Calculated properties

At the PBEsol ΔSCF on r2SCAN+rVV10 geometries level, a surface O atom (bonded to 4 La; 3.4 Å below the adsorbate-free surface's top heavy atom) beside reacted ClF3 (split into ClF2 (on La) and F (on La)) on hydroxylated (0001) slab of hexagonal La₂O₃ (OH coverage: 10.0 nm⁻²) (coverage 0.83 per nm²) (remark: its lab check passed, but had no case like this; one of several forms of this termination; the surface is metastable, as it has a lower form; other products may be lower; a little less sure, as it converged slowly) shows a BE(O 1s) relative to E_vac of the surface prior to adsorption (single-line experimental calibration) of 532.04 eV.
According to r2SCAN ΔSCF on r2SCAN+rVV10 geometries, a surface O atom (bonded to Si, and to Sb of the adsorbate; 0.4 Å below the adsorbate-free surface's top heavy atom) beside the adsorbed product of the step O-Sb(OEt)2* + Te(SiMe3)2 → O-Sb(OEt)(Te(SiMe3))* + SiMe3(OEt) (earlier: Sb(OEt)3 binds at O-H and loses OEt as EtOH) on hydroxylated α-cristobalite SiO₂(101) (single silanols, 4.9 OH/nm²) (coverage 0.61 per nm²) (remark: its lab check passed, but had no case like this; the product may have lower forms; less sure, as electrons probably drifted into a level that the hole pulls down) has a BE(O 1s) relative to E_vac of the surface prior to adsorption (single-line experimental calibration) of 536.75 eV, an O 1s CLS relative to the substrate component of -1.22 eV and a final-state contribution to the O 1s core-level shift relative to the substrate peak of -0.90 eV.
At the PBEsol ΔSCF on r2SCAN+rVV10 geometries level, an O atom (in C4H10AlO2; bonded to C and Al; one of 2 alike) of the adsorbed product of the step O-AlMe(OiPr)* + H2O2 → O-Al(OMe)(OiPr)* + H2O (earlier: AlMe2(OiPr) monomer binds at O-H and loses Me as CH4) on hydroxylated alpha-phase Al₂O₃ (0001) with 15.3 × 10¹⁴ bridging OH groups per cm² (coverage 0.73 per nm²) (remark: its lab check passed, but had no case like this; the product may have lower forms) shows a BE(O 1s) relative to E_vac of the surface prior to adsorption (single-line experimental calibration) of 535.13 eV and an O 1s CLS relative to the substrate component of 0.79 eV.
At the r2SCAN ΔSCF on r2SCAN+rVV10 geometries level, a surface O atom (bonded to 3 Hf, and to Hf of the adsorbate; 1.2 Å below the adsorbate-free surface's top heavy atom) beside intact adsorbed HfCl4 on hydroxylated monoclinic HfO2(-111), with 2.3 terminal OH, 2.3 bridging OH and 2.3 H2O per nm² (coverage 0.76 per nm²) (remark: its lab check passed, but had no case like this; a bond of the surface opens) shows a BE(O 1s) relative to E_vac of the surface prior to adsorption (single-line experimental calibration) of 535.32 eV, an O 1s CLS relative to the substrate component of 0.58 eV, an O 1s XPS shift due to initial-state effects, measured from the substrate's own peak of 0.64 eV and a final-state contribution to the O 1s core-level shift relative to the substrate peak of -0.06 eV.
At the r2SCAN ΔSCF on r2SCAN+rVV10 geometries level, a surface O atom (bonded to H and Zn, and to Si of the adsorbate; donating an H bond to O; 0.6 Å above the adsorbate-free surface's top heavy atom) beside intact adsorbed SiH2I2 on hydroxylated wurtzite ZnO(0001) (5.6 bridging OH/nm²) (coverage 0.92 per nm²) (remark: its lab check passed, but had no case like this; the slab has an unscreened polarization field; the slab's own field lowers the top's lines by roughly 0.2 eV against the substrate's; at best metastable, as a reacted form is lower; a bond of the surface opens) shows a BE(O 1s) relative to E_vac of the surface prior to adsorption (single-line experimental calibration) of 534.83 eV, an O 1s CLS relative to the substrate component of 1.55 eV and an O 1s XPS shift due to initial-state effects, measured from the substrate's own peak of 0.50 eV.
According to r2SCAN ΔSCF on r2SCAN+rVV10 geometries, a surface O atom (bonded to 3 Zr, and to Ti of the adsorbate; 1.1 Å below the adsorbate-free surface's top heavy atom) beside reacted Ti(OiPr)4 (split into C9H21O3Ti (on O and Zr) and C3H7O (on Zr)) on bare, unpassivated (1̄11) surface of the monoclinic polymorph of ZrO₂ (coverage 0.56 per nm²) (remark: its lab check passed, but had no case like this; other products may be lower) has a BE(O 1s) relative to E_vac of the surface prior to adsorption (single-line experimental calibration) of 535.18 eV, an O 1s CLS relative to the substrate component of 0.03 eV, an O 1s XPS shift due to initial-state effects, measured from the substrate's own peak of -0.05 eV and a final-state contribution to the O 1s core-level shift relative to the substrate peak of 0.08 eV.